Calculated properties

DFT (PBE) run on ordered Ga0.75Al0.25As (space group P-4m2), neutral Ga monovacancy (V_Ga) (site 2 of 2), under +1% of biaxial strain in the (001) plane, 32-atom cell, from the pure elements (remark: doubtful: it includes the strain energy of another functional's geometry) finished: E_form = 3.00 eV
DFT (PBEsol) run on MoSi2C3 (space group P3m1), neutral Si monovacancy (V_Si) (site 4 of 4), 48-atom cell, from the pure elements finished: E_form = 5.76 eV